Calculated properties

Task: estimate the r2SCAN+U result for CoMn2F6 (P42/mnm).
Answer: density 4.11 g/cm³ and energy above competing phases 1 meV/atom

Task: estimate the r2SCAN, of the electrons alone result for BeCN2 (R3m).
Answer: refractive index 1.871 and birefringence 0.543

Task: estimate the diffusion Monte Carlo on cohesion (with LDA's fixed nodes) result for H5BNCl (Cmc21).
Answer: cohesive energy by diffusion Monte Carlo 3.54 eV per atom

Task: estimate the r2SCAN+rVV10 result for MoOCl2 (C2/m).
Answer: volume 19 Å³/atom

Q: What does r2SCAN+rVV10 give for BaRu2O7 (C2)?
A: The volume is 15 Å³/atom.

Task: estimate the r2SCAN+U result for Al7CrO10(OH)4 (P1).
Answer: energy above competing phases 40 meV/atom

Q: What does r2SCAN+U give for K2CoPdF6 (P4/mmm)?
A: The net moment is 0.0 μB/atom.

Q: What does r2SCAN+rVV10 give for KC2N3 (R3)?
A: The computed band gap is 2.8 eV.